Simulation summary

Ti2ZrC3 [I4/mmm]; DFT-r2SCAN (remark: doubtful); in-plane Drude plasma frequency 2.808 eV
tr3-CaSi<sub>2</sub>; DFT-PBEsol (remark: doubtful); in-plane Drude plasma frequency 2.154 eV
rock-salt YAs [Fm-3m], -4.5% biaxial strain in the (001) plane; DFT-PBEsol (remark: doubtful); in-plane Drude plasma frequency 2.982 eV
gray antimony (Sb), at 0.5 GPa; DFT-PBEsol; in-plane Drude plasma frequency 2.833 eV; c-axis Drude plasma frequency 1.911 eV
YSi<sub>2</sub> [R-3m]; DFT-r2SCAN (remark: doubtful); in-plane Drude plasma frequency 4.890 eV